First-principles data

[r2SCAN-D4/SMD//B3LYP-D4 with 12 explicit outer waters] the aqueous equilibrium [Hf(OH)2(H2O)6]²⁺ + NH2OH ⇌ [Hf(NH2O)(OH)(H2O)5]²⁺ + 2 H2O, ligand, in any protonation state: hydroxylamine (remark: not checked against measurements, and ωB97M-V/SMD's mean absolute error on binding constants is 1.8 log units): log10 equilibrium constant (25 °C) = 5.2
[ωB97M-V/SMD//B3LYP-D4 with 12 explicit outer waters] complex formation equilibrium HF + [ZrF(OH)(H2O)6]²⁺ ⇌ [ZrF2(H2O)6]²⁺ + H2O in aqueous medium (remark: not checked against measurements, and ωB97M-V/SMD's mean absolute error on binding constants is 1.8 log units): log10 equilibrium constant (25 °C) = 8.6, standard free energy of reaction (ΔG°_r, 25 °C) = -49.0 kJ/mol
[ωB97M-V/SMD//B3LYP-D4 with 12 explicit outer waters plus a DLPNO-CCSD(T) correction found without them] [Sn(OH)4(H2O)2](aq) + NH3(aq) = [Sn(NH3)(OH)4(H2O)](aq) + H2O (remark: not checked against measurements, and ωB97M-V/SMD's mean absolute error on binding constants is 1.8 log units): log10 equilibrium constant (25 °C) = 6.0
[ωB97M-V/C-PCM//B3LYP-D4 with no outer waters] the aqueous equilibrium [SiO2F2]²⁻ + HF + H2O ⇌ [SiF3(OH)3]²⁻ (remark: not checked against measurements, and ωB97M-V/SMD's mean absolute error on binding constants is 8.1 log units): log10 equilibrium constant (25 °C) = 15.2
[LC-ωPBE-D3(BJ)/SMD//B3LYP-D4 with no outer waters and a literature proton hydration energy] reaction of [PtCl4(OH)2]²⁻ with Cl⁻ and H⁺ in water to give [PtCl5(OH)]²⁻ and H2O (remark: not checked against measurements, and ωB97M-V/SMD's mean absolute error on binding constants is 8.1 log units): log10 equilibrium constant (25 °C) = 14.4
[ωB97M-V/SMD//B3LYP-D4 with 12 explicit outer waters] the aqueous equilibrium [TiO(H2O)5]²⁺ + H3PO4 ⇌ [TiO(H3PO4)(H2O)4]²⁺ + H2O, ligand, in any protonation state: phosphate (remark: not checked against measurements, and ωB97M-V/SMD's mean absolute error on binding constants is 1.8 log units): log10 equilibrium constant (25 °C) = -0.1, standard free energy of reaction (ΔG°_r, 25 °C) = 0.6 kJ/mol
[PBE0-D3(BJ)/SMD//B3LYP-D4 with 12 explicit outer waters] aqueous equilibrium [WO3(OH)]⁻ + C3H4O4 ⇌ [WO2(C3H2O4)(OH)(H2O)]⁻, ligand, in any protonation state: malonate (remark: not checked against measurements, and ωB97M-V/SMD's mean absolute error on binding constants is 1.8 log units): log10 equilibrium constant (25 °C) = 3.3
[LC-ωPBE-D3(BJ)/SMD//B3LYP-D4 with no outer waters] formation of [Hf(C3H6NO2)(OH)3(H2O)] from [Hf(OH)4(H2O)2] and C3H7NO2 in aqueous solution with release of 2 H2O, ligand, in any protonation state: L-alaninate (remark: not checked against measurements, and ωB97M-V/SMD's mean absolute error on binding constants is 8.1 log units): log10 equilibrium constant (25 °C) = 7.8